VCs2F6 (Cmcm, orthorhombic) by PBE+U -> highest spin moment of any atom 0.980 μB
MnNi (P4/mmm, tetragonal), ε_[001] = +0.75%, uniaxial by PBE -> highest spin moment of any atom 2.782 μB
manganese metagermanate (R3c, rhombohedral), under an applied pressure of 7.5 GPa by PBEsol (remark: not the ground state) -> highest spin moment of any atom 4.324 μB [expt.: MnGeO3 (orthopyroxene (enstatite type), Pbca) at ambient pressure: ordered moment 4.37 μB (for Mn, 1.1 K, first Mn sublattice, neutron diffraction)]
FeVP2S6 (C2, monoclinic) by r2SCAN -> highest spin moment of any atom 3.284 μB